1. Mg4GeHfO8 (P3m1): SevenNet-0 (machine-learned potential) (remark: without LO-TO splitting) top zone-centre optical mode 750 cm-1